Computed values

CoNiB (Ima2)
functional: PBEsol
lattice parameter along the a axis: 4.159 Å
b lattice parameter: 4.917 Å
unit-cell parameter c: 4.922 Å

Ba3ZnP2S (P4/mmm), (110) surface, 13.2 Å film
functional: HSE06@PBE
calculated energy gap: 1.09 eV

tetragonal tantalum disilicide (I4/mmm, tetragonal), (0 0 1) surface plane, d<sub>slab</sub> = 8.2 Å
functional: PBE
density of electronic states g(E) within roughly 0.2 eV on either side of the Fermi level: 0.385 states/eV per atom

cubic cesium hexabromostannate, (1 1 1) surface plane, d<sub>slab</sub> = 18.7 Å
functional: HSE06@PBE
ionisation energy: 7.07 eV

rhombohedral ordered In<sub>0.5</sub>Ga<sub>0.5</sub>S (R3m, rhombohedral), atomically thin sheet, 1-layer slab
functional: r2SCAN+rVV10
remark: doubtful
conduction band minimum below the vacuum level: 4.06 eV

trigonal ordered Mg<sub>0.25</sub>Zn<sub>0.75</sub>O (P3m1, trigonal), silver replacing zinc (site 4 of 6), x_Ag = 16.7%
functional: r2SCAN
total magnetic moment per cell: 1 μ_B
maximum site-projected spin moment: 0.521 μ_B

cubic BaSnO3 (Pm-3m), Sr substituting for Ba, 1 in 8
functional: PBEsol
lattice parameter along the a axis: 4.117 Å
mean dopant-site bond length (CN = 12): 2.881 Å
relative change in volume per atom: -0.550 %

Na3AgLi4S4 (P-43m)
functional: PBE
directional harmonic mean hole mass ⟨1/m<sub>h</sub>*⟩⁻¹: 0.817 m_0
G<sub>VRH</sub>: 13.54 GPa
VRH Young's modulus: 36.27 GPa
maximum zone-centre phonon frequency ω<sub>max</sub> of the modelled cell: 341.9 cm⁻¹
mixing energy relative to NaLiS and AgLiS in the F-43m structure: 3.159 meV per atom
Poisson's ratio from the Hill-averaged bulk and shear moduli: 0.339

tetragonal PZT 50/50 (P4mm, tetragonal), copper replacing lead (site 2 of 2), 1 out of 6
functional: LDA
calculated maximum bandgap in the neighbourhood of the Fermi energy: 0.753 eV
calculated HOMO-LUMO gap: 0.000 eV

cubic Si<sub>5</sub>C<sub>3</sub> (P-43m, cubic), manganese replacing silicon (next to 4 Si), 1 out of 20
functional: r2SCAN
remark: doubtful: the moment doesn't fit the electron count, so bands are partly filled on this k-mesh
total magnetic moment per cell: 1.963 μ_B
maximum site-projected spin moment: 2.288 μ_B

monoclinic HfZrSe<sub>3</sub>Te (Pm, monoclinic), atomically thin sheet, 3 ML
functional: LDA
remark: doubtful
density of electronic states g(E) within roughly 0.2 eV on either side of the Fermi level: 0.150 states/eV per atom

hexagonal In<sub>2</sub>GaAlO<sub>6</sub> (P-6m2, hexagonal), neutral antisite gallium on the indium sublattice, 30-atom supercell, elemental reference states
functional: LDA
energy of formation: -0.51 eV

ZnSe, (10-10) film, about 10 Å thick, with O for the outermost Se
functional: PBE+D3(BJ)
ionisation energy: 5.48 eV

tetragonal MgHg<sub>2</sub>Te<sub>3</sub> (I-4m2, tetragonal), (1 0 0) surface plane, d<sub>slab</sub> = 9.2 Å
functional: WC
conduction band minimum below the vacuum level: 4.16 eV

trigonal Pb<sub>6</sub>S<sub>5</sub>Se (P-3m1, trigonal), (10-10) surface plane, d<sub>slab</sub> = 7.4 Å
functional: PBE
ionisation energy: 5.10 eV

monoclinic CdHg<sub>2</sub>Zn<sub>2</sub>Te<sub>5</sub> (Cm, monoclinic), (0 1 0) surface plane, d<sub>slab</sub> = 6.6 Å
functional: LDA
average distance from each atom to its closest neighbor: 2.637 Å
distance between the top and bottom atomic planes of the slab: 4.986 Å
shortest interatomic contact: 2.543 Å

TiSnSe4 (Pmn21)
functional: rVV10
formation energy per atom: -0.64 eV/atom

HfPt3Se4Te4 (P3m1), sheet, 1 layer
functional: r2SCAN+D3(BJ)
remark: doubtful
conduction band minimum below the vacuum level: 5.03 eV

monoclinic MoCrSi<sub>2</sub> (P2<sub>1</sub>, monoclinic), (0 0 1) surface plane, d<sub>slab</sub> = 4.7 Å
functional: LDA
work function Φ: 4.52 eV

HfNbO4 (P-4m2, #115), neutral Nb vacancy, vs. pure elements, 24 atoms/cell
functional: SevenNet-l3i5 (machine-learned potential)
energy of formation: 2.58 eV

orthorhombic TaMo<sub>2</sub> (Cmcm, orthorhombic)
functional: EAM (force field)
bulk modulus B: 237 GPa

monoclinic TiSiCO<sub>6</sub> (P2, monoclinic)
functional: LDA+U
remark: doubtful: it includes the strain energy of another functional's geometry
mixing energy relative to TiSi<sub>2</sub>O<sub>6</sub> and TiC<sub>2</sub>O<sub>6</sub> in the C222 structure: 1.519 meV per atom

orthorhombic TiPtSi<sub>2</sub> (Pmn2<sub>1</sub>, orthorhombic), (1 0 0) surface plane, d<sub>slab</sub> = 8.0 Å
functional: PBEsol
density of electronic states g(E) within roughly 0.2 eV on either side of the Fermi level: 0.515 states/eV per atom

hexagonal ordered WGe<sub>0.5</sub>Si<sub>0.5</sub> (P-6m2, hexagonal), (11-20) surface plane, d<sub>slab</sub> = 6.3 Å
functional: PBE
density of electronic states g(E) within roughly 0.2 eV on either side of the Fermi level: 0.436 states/eV per atom

rutile titanium dioxide, (1 0 0) surface plane, d<sub>slab</sub> = 9.2 Å
functional: PBEsol
conduction band minimum below the vacuum level: 5.31 eV
experimental value: TiO2 (rutile, P42/mnm): electron affinity = 4 eV (single crystal, vacuum-reduced n-type, derived using Au work function 4.9 eV, Au Schottky barrier height)

orthorhombic ordered Ge<sub>0.25</sub>Si<sub>0.75</sub>O<sub>2</sub> (Immm, orthorhombic)
functional: B3LYP
calculated maximum bandgap in the neighbourhood of the Fermi energy: 6.198 eV
calculated HOMO-LUMO gap: 6.198 eV

cubic boron nitride (F-43m, cubic), (1 1 0) surface plane, d<sub>slab</sub> = 3.8 Å
functional: PBE0@PBE
ionisation energy: 7.53 eV

Pt3SeS5 (R3), sheet, 1 layer
functional: MACE-MPA-0+D3(BJ) (machine-learned potential)
formation energy per atom: -0.29 eV/atom

Heusler VMn<sub>2</sub>Al, (1 1 0) surface plane, d<sub>slab</sub> = 4.1 Å
functional: SevenNet-0 (machine-learned potential)
surface energy: 2.37 J m-2

monoclinic Ga<sub>3</sub>AlAs<sub>2</sub>P<sub>2</sub> (Cm, monoclinic)
functional: r2SCAN
lattice parameter along the a axis: 13.04 Å
b lattice parameter: 3.936 Å
unit-cell parameter c: 6.813 Å
theoretical density: 4.320 g cm⁻³
average distance from each atom to its closest neighbor: 2.387 Å
conventional unit-cell parameter β: 100.1 deg

trigonal PtSeS (P3m1, trigonal), neutral antisite sulfur on the selenium sublattice (site 2 of 3), 36-atom supercell, elemental reference states
functional: MACE-MPA-0 (machine-learned potential)
remark: doubtful: it includes the strain energy of another functional's geometry
energy of formation: -0.13 eV

rhombohedral GeSb<sub>2</sub>S<sub>4</sub> (R3m, rhombohedral), iodine replacing sulfur (site 3 of 4), 1 out of 16
functional: rev-vdW-DF2
lattice parameter along the a axis: 3.884 Å
unit-cell parameter c: 38.92 Å
mean dopant-site bond length (CN = 6): 3.188 Å
relative change in volume per atom: 4.293 %